First-principles data

Formula; Case; Method; Remark; Charge state at the electrode's Fermi level [e]; Number of Bader electrons that the electrode gains from the defect; Bader charge of the La atom [e]; Length of the La atom's shortest bond, to O [Å]
La_Al in the TiN(001)/a-Al2O3/TiN(001) stack with 5.2 excess O per nm²; within the amorphous Al2O3 layer, d = 6.3 Å from the electrode's outermost plane, interface 1, 6 O neighbours, 8.6×10¹³ cm^-2; r²SCAN; one site in one model; 0.00; 0.09; 2.09; 2.220